DFT results

| crystal | case | functional | remark | result |
|---|---|---|---|---|
| SiO2 (amorphous, surface OH: 4.1 nm⁻²) | band of the Si-O stretch of OH bonded to Si (one mode per cell) at the reacting site after the step O-H* + (O)2Hf(NEtMe)2* → (O)3Hf(NEtMe)* + HNEtMe (earlier: Hf(NEtMe)4 binds at O-H and loses NEtMe as HNEtMe, then the grafted group loses NEtMe as HNEtMe to another O-H), 1.5 nm² cell | r2SCAN+rVV10 | such values missed their lab check in r2SCAN+rVV10; one small patch, and a learned potential made the glass; the product may have lower forms | harmonic wavenumber 1027 cm-1; harmonic wavenumber with D in place of H 999 cm-1 |
| H-terminated Si(110) (apart from the reaction site) | band of the antisymmetric Si-H stretch of SiH3 bonded to Ge (one mode per cell) at the reacting site after the step Si2H6(g) → SiH3* + SiH3* (at two bonded surface atoms (bare Si and bare Ge)), 1.3 nm² cell | r2SCAN+rVV10 | the product may have lower forms | harmonic wavenumber 2209 cm-1; anharmonic wavenumber (Morse estimate) 2132 cm-1; harmonic wavenumber with D in place of H 1596 cm-1 |
| β-Si3N4(0001) surface terminated with 6.0 NH2 and 6.0 NH per nm² | band of the rock of CH3 bonded to C (mixed with the C-C stretch of CH3 bonded to C; the 3rd highest in wavenumber of 4 such; 4 modes per cell) at the reacting site after the step N-H* + Mo(NtBu)2(NMe2)2 → N-Mo(NtBu)2(NMe2)* + HNMe2, 1.5 nm² cell | r2SCAN+rVV10 | such values missed their lab check in r2SCAN+rVV10; the product may have lower forms | harmonic wavenumber (intensity-weighted mean) 923 cm-1; harmonic wavenumber with D in place of H 740 cm-1 |
| InGaZnO4 (amorphous, surface OH: 6.9 nm⁻²) | band of the bend of OH bonded to Ga and In (the higher in wavenumber of 2 such; one mode per cell) at the reacting site after the step O-H* + O-Si(SiCl3)Cl2* → (O)2Si(SiCl3)Cl* + HCl (earlier: Si2Cl6 binds at O-H and loses Cl as HCl; SiCl3 = trichlorosilyl), 1.2 nm² cell | rev-vdW-DF2 | such values missed their lab check in r2SCAN+rVV10; one small patch, and a learned potential made the glass; the product may have lower forms | harmonic wavenumber 948 cm-1 |